## orthorhombic Sr3RaS4 (space group #65)
LDA+SOC results
ΔHf: -2.23 eV per atom

## monoclinic In2Ge2O7, Bi substituting for Ge, 1 in 6
DD-RSH-CAM results
remark: doubtful
calculated max. energy gap near EF: 2.705 eV
experimental value: undoped In2Ge2O7 (C2/m): band gap = 4.43 eV

## Cr3Si-type PtTa3
DFT-HSE06 results
calculated energy gap: 0.00 eV
experimental value: band gap = 0 eV (A15, a metal, no gap)

## monoclinic SnGe9Si2 (space group #8)
DFT-HSE06 results
calculated max. energy gap near EF: 0.499 eV
calculated HOMO-LUMO energy gap ΔEHL: 0.499 eV

## rhombohedral TaS2 (space group #166)
optB86b-vdW results
density of states N(E) averaged over approximately EF ± 0.4 eV: 0.473 states/eV per atom

## hexagonal Hf2Se (space group #194), (0001)-oriented surface, 12.2 Å film
DFT-HSE06 results
vacuum work function: 4.09 eV

## trigonal TiTa2Si3C6 (space group #156), B substituting for C (site 5 of 6), 1 in 18
PET-OMAD-S (machine-learned potential) results
energy of substitution: 1.41 eV

## rhombohedral Ag2SrLi2P2 (space group #166), (10-11)-oriented surface, 11.0 Å film
DFT-HSE06 results
remark: doubtful: it includes the strain energy of another functional's geometry
surface energy per unit area: 1.04 J/m²

## hexagonal Ir3V (space group #194), (10-10)-oriented surface, 9.4 Å film
HSE12s results
calculated energy gap: 0.00 eV

## trigonal Sn3Mg6Ba2 (space group #157), Ca substituting for Mg (7-fold site), 1 in 18
DFT-r2SCAN results
cell parameter a: 8.944 angstrom
lattice parameter c: 4.846 angstrom
⟨dNN⟩ (dopant site, 7-fold coordination): 3.247 angstrom
change in cell volume per atom: 1.659 %

## monoclinic Cu2Sb2S5 (space group #12), freestanding sheet, 1 layer
rVV10 results
ΔHf: -0.20 eV per atom

## rhombohedral BiLa3O (space group #166)
DFT-PBEsol results
density of states N(E) averaged over approximately EF ± 0.4 eV: 1.041 states/eV per atom

## NaSbS2, thin (001)-oriented layer, about 11 Å thick, with Ag for the outermost Na
optB88-vdW results
ionization potential: 5.29 eV

## monoclinic Ti3C2O (space group #12), (010)-oriented surface, 13.6 Å film
BEEF-vdW results
density of states N(E) averaged over approximately EF ± 0.2 eV: 0.427 states/eV per atom

## HfCoSi (space group Pnma), (010) surface, 5.7 Å film
DFT-PBEsol results
density of states N(E) averaged over approximately EF ± 0.2 eV: 0.649 states/eV per atom

## chalcopyrite-type CuPN2, Cl substituting for N, 1 in 16
r²SCAN+D3(BJ)+SOC results
remark: doubtful: it includes the strain energy of another functional's geometry
energy of substitution: 4.98 eV